First-principles data

At the r2SCAN level, monoclinic S8W5 in C2/m, No. 12 shows a ρ_calc of 8.693 g/cm³, an average nearest-neighbour interatomic distance of 2.391 Å, an a-axis lattice constant of 11.35 Å, a unit-cell edge length b of 6.874 Å, a lattice parameter c of 7.999 Å and an angle between the a and c axes of the conventional cell of 134.0 °.
At the r2SCAN level, NbCr3C2N2 in C2/m shows a ρ_calc of 6.980 g/cm³, an average nearest-neighbour interatomic distance of 2.040 Å, an a-axis lattice constant of 11.62 Å, a unit-cell edge length b of 2.796 Å, a lattice parameter c of 4.829 Å and an angle between the a and c axes of the conventional cell of 114.1 °.
At the r²SCAN+rVV10 level, VNi2Se6 in C2/m shows a ρ_calc of 5.923 g/cm³, an average nearest-neighbour interatomic distance of 2.390 Å, an a-axis lattice constant of 11.66 Å, a unit-cell edge length b of 3.446 Å, a lattice parameter c of 9.935 Å and an angle between the a and c axes of the conventional cell of 115.6 °.
According to r2SCAN, cubic La3MgO in Pm-3m, No. 221 (+2% uniaxial strain along [001]) has a ρ_calc of 5.589 g/cm³, an average nearest-neighbour interatomic distance of 2.773 Å, a minimum distance from Mg to its nearest neighbors of 3.605 Å, a first-shell Mg bond distance (max.) of 3.650 Å and an avg. transverse strain εT of -0.489 %.